First-principles data

When an unsupported 1.06-nm-thick nanosheet with (100) faces, made of TiN (Fm-3m, cubic) (5 atomic layers) is calculated with r²SCAN, the electronic density of states at the Fermi energy, N(E_F) is 0.416 states/(eV atom).
We ran r²SCAN on a freestanding 0.61-nm-diameter nanowire oriented along the [110] direction of AlNi (Pm-3m, cubic) (10 atoms per repeat, as Al5Ni5) (remark: magnetic here, unlike the bulk, perhaps spuriously; functionals differ widely on its moments; its moments gain little, and may vanish with more k-points) and found that its electronic density of states at the Fermi energy, N(E_F) is 0.555 states/(eV atom).
When a free-standing 1.47 nm thick (110) film of RhAl (Pm-3m) (7 atomic layers) is calculated with r²SCAN, the electronic density of states at the Fermi energy, N(E_F) is 0.263 states/(eV atom).
We ran PBEsol + non-self-consistent spin-orbit coupling on rescaled r²SCAN geometries on a freestanding 0.63-nm-diameter nanowire oriented along the [10-10] direction of MoP (P-6m2, hexagonal) (12 atoms per repeat, as Mo6P6) (remark: partly reconstructed from the ideal cut) and found that its N(E_F) (with broadening, E_F within the gap) is 0.372 states/(eV atom).
When antisite disorder in Al3Nb (I4/mmm) (D022 structure, long-range order parameter 0.50, where 1 is ordered and 0 random) is calculated with LDA on PBEsol geometries (remark: a cell changed shape, which a film might not allow), the electronic density of states at the Fermi energy, N(E_F) is 0.46 states/(eV atom) and the energy per atom relative to the perfect crystal is 0.246 eV per atom.
When an unsupported 3.1-nm-thick nanosheet with (111) faces, made of Cu (Fm-3m, cubic) (15 atomic layers) is calculated with PBEsol on rescaled r²SCAN geometries, the electronic density of states at the Fermi energy, N(E_F) is 0.304 states/(eV atom).
When a free-standing 0.99 nm thick (110) film of CuAl2 (I4/mcm) (9 atomic layers, both faces Al-terminated and cut 1.35 Å above the next Al layer, with 4.9 O atoms/nm² adsorbed in an ordered layer on the top face) is calculated with RPBE on rescaled r²SCAN geometries, the density of states at the Fermi energy per conductor atom is 0.390 states/(eV atom).
We ran RPBE on rescaled r²SCAN geometries on a freestanding 0.42-nm-diameter nanowire oriented along the [110] direction of CoSi (P213, cubic) (8 atoms per repeat, as Co4Si4) (remark: partly reconstructed from the ideal cut; another spin state competes) and found that its N(E_F) (with broadening, E_F within the gap) is 0.267 states/(eV atom).